According to HSE06, Cu vacancy in Cu3N (Pm-3m) has a transition level above valence band (0/-1) of 0.07 eV and a transition level below conduction band (0/-1) of 0.80 eV.